Simulation summary

At the ωB97M-V/SMD//B3LYP-D4 with no outer waters level, the [Ti(C5H7O2)2(H2O)2]2+ cation in aqueous media (octahedral, singlet, ligand bound by 4 carbonyl O; ligand, in any protonation state: acetylacetonate) shows a Ti charge in Knizia's intrinsic atomic orbital scheme of 1.58 e, a mean intrinsic atomic orbital charge per acetylacetonate ligand of -0.03 e, an average net charge per water ligand from IAO population analysis of 0.24 e and a max q_IAO(H) of 0.458 e.
At the ωB97M-V/SMD//B3LYP-D4 with no outer waters level, aqueous [Ti(C6H4O2)2(OH)(H2O)]⁻ (distorted octahedral, singlet, ligand bound by 4 phenolic O; ligand, in any protonation state: catecholate) shows a Ti charge in Knizia's intrinsic atomic orbital scheme of 1.48 e, a mean intrinsic atomic orbital charge per catecholate ligand of -1.11 e, an intrinsic atomic orbital (IAO) charge of the aqua ligand of 0.18 e, a partial charge on the hydroxide ligand from intrinsic atomic orbital analysis of -0.42 e and a max q_IAO(H) of 0.437 e.